AgAuIn2 [P21/c], 2 + 2 superlattice by DFT-HSE06 => near-Fermi-level density of states (DOS, window half-width ≈ 0.4 eV) 0.293 states/eV per atom
MnVRh2 [P4/mmm], 2 + 2 superlattice by DFT-PBEsol (remark: not the ground state) => magnetization M 0.43 Bohr magnetons per atom
ordered Hf1.5Zr1.5N [R-3, #148], (2,2) superlattice by SevenNet-l3i5 (machine-learned potential) => K_0 135 GPa
Sr4RhAu [Pmmn, #59], (2,2) superlattice by DFT-r2SCAN => heat of formation -0.38 eV atom⁻¹
B2 ruthenium monosilicide by rSCAN (remark: doubtful: it includes the strain energy of another functional's geometry) => heat of formation -0.61 eV atom⁻¹; vs measured: RuSi (phase not stated): formation enthalpy -84.5 kJ/mol, or -0.438 eV/atom (298 K)
A15 V3Au [Pm-3n] by DFT-PBEsol => heat of formation -0.09 eV atom⁻¹
Cu3Ag3Al2 [P2_1/m, #11], (2,2) superlattice by SevenNet-l3i5 (machine-learned potential) => shear modulus (VRH average) 20.54 GPa, Young's modulus (Voigt–Reuss–Hill average) 58.05 GPa, Poisson's ratio (Hill) 0.413, v_L (polycrystal) 4.189 km/s, transverse wave speed c_T in a polycrystalline solid 1.610 km/s, elastic Debye temperature θ_D 221.0 K
ZrNbGa [P4/nmm] by DFT-PBEsol => optical reflectance for 589 nm light 49.45 %, optical constant n at 589 nm 3.347, extinction coefficient at 589 nm 2.755, optical constant n at 193 nm 1.788, extinction coefficient at 193 nm 1.931